I3NaSr (space group P-6, No. 174) by r2SCAN+rVV10 → mean Bader charge on sodium atoms 0.87 e, mean Bader charge on strontium atoms 1.54 e, mean Bader charge on iodine atoms -0.80 e
K4NiP2S8 (space group P-1, No. 2) by r2SCAN+rVV10 → mean Bader charge on potassium atoms 0.84 e, mean Bader charge on nickel atoms 0.55 e, mean Bader charge on phosphorus atoms 1.61 e, mean Bader charge on sulfur atoms -0.89 e
CoIrRuV (space group Pmmm, No. 47) by DFT-r2SCAN → mean Bader charge on vanadium atoms 1.26 e, mean Bader charge on cobalt atoms 0.05 e, mean Bader charge on ruthenium atoms -0.34 e, mean Bader charge on iridium atoms -0.97 e
CaCdNa2Sb2 (space group Pmc2_1, No. 26) by r2SCAN+rVV10 → mean Bader charge on sodium atoms 0.81 e, mean Bader charge on calcium atoms 1.41 e, mean Bader charge on cadmium atoms 0.10 e, mean Bader charge on antimony atoms -1.56 e
Sc3Te (space group P4/mmm, No. 123) by DFT-r2SCAN → mean Bader charge on tellurium atoms -1.63 e
LaPu2Se6Tl3 (space group C2/m, No. 12) by r2SCAN+rVV10 → mean Bader charge on thallium atoms 0.56 e, mean Bader charge on lanthanum atoms 1.82 e, mean Bader charge on plutonium atoms 1.72 e, mean Bader charge on selenium atoms -1.16 e
H3NNaO3P (space group P6_3, No. 173) by DFT-r2SCAN → mean Bader charge on sodium atoms 0.90 e, mean Bader charge on phosphorus atoms 3.79 e, mean Bader charge on oxygen atoms -1.57 e, mean Bader charge on nitrogen atoms -1.50 e, mean Bader charge on hydrogen atoms 0.51 e
AlTe (space group R3m) by r2SCAN+rVV10 → mean Bader charge on tellurium atoms -1.34 e
La2Ni (space group Cmcm) by DFT-r2SCAN → mean Bader charge on lanthanum atoms 0.80 e, mean Bader charge on nickel atoms -1.61 e
F6NpZn (space group Fm-3m, No. 225) by r2SCAN+U → mean Bader charge on zinc atoms 1.58 e, mean Bader charge on neptunium atoms 2.84 e, mean Bader charge on fluorine atoms -0.74 e
Mg3Ni8Zr (space group P3m1, No. 156) by DFT-r2SCAN → mean Bader charge on magnesium atoms 1.58 e, mean Bader charge on zirconium atoms 1.48 e, mean Bader charge on nickel atoms -0.78 e
C18H20Ag2N4O6S2 (space group P-1, No. 2) by r2SCAN+rVV10 → mean Bader charge on silver atoms 0.59 e, mean Bader charge on carbon atoms 0.17 e, mean Bader charge on oxygen atoms -1.32 e, mean Bader charge on nitrogen atoms -1.29 e, mean Bader charge on hydrogen atoms 0.12 e, mean Bader charge on sulfur atoms 3.15 e
C8H12CdN6S4 (space group P21/c) by r2SCAN+rVV10 → mean Bader charge on cadmium atoms 1.20 e, mean Bader charge on carbon atoms 0.42 e, mean Bader charge on nitrogen atoms -1.31 e, mean Bader charge on hydrogen atoms 0.23 e, mean Bader charge on sulfur atoms 0.14 e
Tl2NpSnS4 (space group P2/m) by r2SCAN+rVV10 → mean Bader charge on thallium atoms 0.60 e, mean Bader charge on neptunium atoms 1.99 e, mean Bader charge on tin atoms 1.11 e, mean Bader charge on sulfur atoms -1.07 e
CaI4S8Sb6 (space group P-1, No. 2) by r2SCAN+rVV10 → mean Bader charge on calcium atoms 1.54 e, mean Bader charge on antimony atoms 1.22 e, mean Bader charge on sulfur atoms -0.89 e, mean Bader charge on iodine atoms -0.44 e
LaRb3Sb2Te6 (space group C2/m, No. 12) by r2SCAN+rVV10 → mean Bader charge on rubidium atoms 0.77 e, mean Bader charge on lanthanum atoms 1.74 e, mean Bader charge on antimony atoms 0.75 e, mean Bader charge on tellurium atoms -0.92 e
Cs2BaThS4 (space group P2/m) by r2SCAN+rVV10 → mean Bader charge on cesium atoms 0.79 e, mean Bader charge on barium atoms 1.46 e, mean Bader charge on thorium atoms 2.37 e, mean Bader charge on sulfur atoms -1.35 e
Na2O4S-III by DFT-r2SCAN → mean Bader charge on sodium atoms 0.90 e, mean Bader charge on sulfur atoms 4.07 e, mean Bader charge on oxygen atoms -1.47 e
Cs3I6La (space group P4_2/m, No. 84) by r2SCAN+rVV10 → mean Bader charge on cesium atoms 0.83 e, mean Bader charge on lanthanum atoms 1.88 e, mean Bader charge on iodine atoms -0.73 e
Sc3Si3V2 (space group P6_3/mcm, No. 193) by DFT-r2SCAN → mean Bader charge on scandium atoms 1.37 e, mean Bader charge on vanadium atoms 0.75 e, mean Bader charge on silicon atoms -1.75 e
Y2ScTe4 (space group C2/m) by r2SCAN+rVV10 → mean Bader charge on yttrium atoms 1.79 e, mean Bader charge on scandium atoms 1.55 e, mean Bader charge on tellurium atoms -1.28 e
Al3AsTe3 (space group Cm) by r2SCAN+rVV10 → mean Bader charge on aluminum atoms 2.00 e, mean Bader charge on arsenic atoms -2.02 e, mean Bader charge on tellurium atoms -1.32 e
natrolite (Na2Al2Si3O10·2H2O) by DFT-r2SCAN → mean Bader charge on sodium atoms 0.90 e, mean Bader charge on aluminum atoms 2.58 e, mean Bader charge on hydrogen atoms 0.62 e, mean Bader charge on silicon atoms 3.34 e, mean Bader charge on oxygen atoms -1.62 e
CaC2O4·3H2O (space group P-1, No. 2) by r2SCAN+rVV10 → mean Bader charge on calcium atoms 1.67 e, mean Bader charge on hydrogen atoms 0.63 e, mean Bader charge on carbon atoms 1.75 e, mean Bader charge on oxygen atoms -1.28 e